Calculated properties

| Formula | Space group | Theory | Result |
|---|---|---|---|
| BaAgIn₅ | P4/mmm | r2SCAN meta-GGA | plasma frequency 5.42 eV; rms Fermi velocity 8.15 ×10⁵ m/s; resistivity times mean free path 14.8 ×10⁻¹⁶ Ω m²; lowest plasma frequency 4.60 eV; highest plasma frequency 5.78 eV; resistivity times mean free path along best axis 13.4 ×10⁻¹⁶ Ω m² |
| Zr₃Co₂CuAl₃ | P6̄2m | r2SCAN meta-GGA | plasma frequency 2.32 eV; rms Fermi velocity 3.86 ×10⁵ m/s; resistivity times mean free path 37.4 ×10⁻¹⁶ Ω m²; lowest plasma frequency 1.10 eV; highest plasma frequency 3.70 eV; resistivity times mean free path along best axis 15.7 ×10⁻¹⁶ Ω m² |
| ScPdZn₂ | Cmcm | r2SCAN meta-GGA | plasma frequency 4.52 eV; rms Fermi velocity 4.99 ×10⁵ m/s; resistivity times mean free path 12.8 ×10⁻¹⁶ Ω m²; lowest plasma frequency 3.15 eV; highest plasma frequency 5.23 eV; resistivity times mean free path along best axis 10.4 ×10⁻¹⁶ Ω m² |
| MgNi₃Si₂ | P6₃/mmc | r2SCAN meta-GGA | plasma frequency 5.55 eV; rms Fermi velocity 5.90 ×10⁵ m/s; resistivity times mean free path 10.5 ×10⁻¹⁶ Ω m²; lowest plasma frequency 4.33 eV; highest plasma frequency 6.06 eV; resistivity times mean free path along best axis 9.26 ×10⁻¹⁶ Ω m² |
| AuPb₃ | I4̄2m | r2SCAN meta-GGA | plasma frequency 3.88 eV; rms Fermi velocity 5.93 ×10⁵ m/s; resistivity times mean free path 20.9 ×10⁻¹⁶ Ω m²; lowest plasma frequency 3.38 eV; highest plasma frequency 4.71 eV; resistivity times mean free path along best axis 15.2 ×10⁻¹⁶ Ω m² |
| CaLa₄Te₅ | I4/m | r2SCAN+rVV10 | plasma frequency 3.83 eV; rms Fermi velocity 5.71 ×10⁵ m/s; resistivity times mean free path 20.2 ×10⁻¹⁶ Ω m²; lowest plasma frequency 3.57 eV; highest plasma frequency 4.32 eV; resistivity times mean free path along best axis 16.3 ×10⁻¹⁶ Ω m² |
| CrRhPt₂ | I4/mmm | r2SCAN meta-GGA | plasma frequency 4.99 eV; rms Fermi velocity 3.59 ×10⁵ m/s; resistivity times mean free path 8.06 ×10⁻¹⁶ Ω m²; lowest plasma frequency 4.27 eV; highest plasma frequency 5.31 eV; resistivity times mean free path along best axis 7.26 ×10⁻¹⁶ Ω m² |
| Ti4Nb3Rh | Pmmm | r2SCAN meta-GGA | plasma frequency 3.94 eV; rms Fermi velocity 2.74 ×10⁵ m/s; resistivity times mean free path 9.45 ×10⁻¹⁶ Ω m²; lowest plasma frequency 2.89 eV; highest plasma frequency 5.27 eV; resistivity times mean free path along best axis 5.69 ×10⁻¹⁶ Ω m² |
| MnPt8Zn2 | C2/m | r2SCAN meta-GGA | plasma frequency 2.76 eV; rms Fermi velocity 2.55 ×10⁵ m/s; resistivity times mean free path 20.1 ×10⁻¹⁶ Ω m²; lowest plasma frequency 2.62 eV; highest plasma frequency 3.00 eV; resistivity times mean free path along best axis 19.1 ×10⁻¹⁶ Ω m² |
| Au₅In | C2/m | r2SCAN meta-GGA | plasma frequency 8.13 eV; rms Fermi velocity 12.7 ×10⁵ m/s; resistivity times mean free path 9.66 ×10⁻¹⁶ Ω m²; lowest plasma frequency 8.06 eV; highest plasma frequency 8.24 eV; resistivity times mean free path along best axis 9.35 ×10⁻¹⁶ Ω m² |
| Hf₃Fe₈In | R3m | r2SCAN meta-GGA | plasma frequency 2.77 eV; rms Fermi velocity 2.58 ×10⁵ m/s; resistivity times mean free path 20.2 ×10⁻¹⁶ Ω m²; lowest plasma frequency 2.76 eV; highest plasma frequency 2.77 eV; resistivity times mean free path along best axis 19.7 ×10⁻¹⁶ Ω m² |
| Zr2AgAl | I4/mmm | r2SCAN meta-GGA | plasma frequency 4.66 eV; rms Fermi velocity 4.59 ×10⁵ m/s; resistivity times mean free path 11.1 ×10⁻¹⁶ Ω m²; lowest plasma frequency 3.92 eV; highest plasma frequency 4.99 eV; resistivity times mean free path along best axis 9.51 ×10⁻¹⁶ Ω m² |
| Ba₄Au₂Bi₅ | P2/m | r2SCAN+rVV10 | plasma frequency 2.74 eV; rms Fermi velocity 5.46 ×10⁵ m/s; resistivity times mean free path 39.6 ×10⁻¹⁶ Ω m²; lowest plasma frequency 2.00 eV; highest plasma frequency 3.71 eV; resistivity times mean free path along best axis 25.2 ×10⁻¹⁶ Ω m² |
| CrRhZnGa | F4̄3m | r2SCAN meta-GGA | plasma frequency 5.44 eV; rms Fermi velocity 7.10 ×10⁵ m/s; resistivity times mean free path 12.4 ×10⁻¹⁶ Ω m²; spin polarisation of current -16 % |
| Y₂ZnIn₃ | Fmmm | r2SCAN meta-GGA | plasma frequency 4.05 eV; rms Fermi velocity 5.77 ×10⁵ m/s; resistivity times mean free path 18.5 ×10⁻¹⁶ Ω m²; lowest plasma frequency 3.97 eV; highest plasma frequency 4.17 eV; resistivity times mean free path along best axis 17.4 ×10⁻¹⁶ Ω m² |
| Lu₅Pt₃ | P6₃/mcm | r2SCAN meta-GGA | plasma frequency 2.84 eV; rms Fermi velocity 2.91 ×10⁵ m/s; resistivity times mean free path 18.9 ×10⁻¹⁶ Ω m²; lowest plasma frequency 2.48 eV; highest plasma frequency 3.44 eV; resistivity times mean free path along best axis 13.1 ×10⁻¹⁶ Ω m² |